Computed values

We ran r²SCAN on ScHfFeRh (space group P4mm) and found that its calculated electronic band gap is 0.00 eV.
When Mg2In3Bi4 (space group C2/m) is calculated with r²SCAN+rVV10, the V/N is 28.7 Å³/atom.
When CuFe2(PO4)3 (space group R-3c) is calculated with r²SCAN+U, the compression modulus is 135 GPa.
When Y3RhGa3Sn2 (space group P-62m) is calculated with r²SCAN, the main component Vzz of the EFG tensor at Y is 1.83 ×10²¹ V/m², the EFG asymmetry parameter η at the Y site is 0.50, the main component Vzz of the EFG tensor at Rh is 2.66 ×10²¹ V/m², the EFG asymmetry parameter η at the Rh site is 0.00, the main component Vzz of the EFG tensor at Ga is -9.33 ×10²¹ V/m² and the EFG asymmetry parameter η at the Ga site is 0.04.